| compound | system | functional | remark | (+1/-1) charge transition level above the VBM of Si0.75Ge0.25 [eV] | thermodynamic transition level (+1/-1), energy below the conduction band edge of Si0.75Ge0.25 [eV] | ε(+1/-1) − E_VBM, a-SiO2 [eV] | E_CBM(a-SiO2) − ε(+1/-1) [eV] |
|---|---|---|---|---|---|---|---|
| H interstitial at the SiO2/Si0.75Ge0.25(001) interface (Si0.75Ge0.25 strained to Si) | on the a-SiO2 side, 1.0 Å from interface 2, bonds: 1 O at charge +1, 1 Si at charge -1 | hybrid DFT (HSE06) | one site in one model; this method missed its lab check | 0.67 | 0.25 | 4.99 | 2.48 |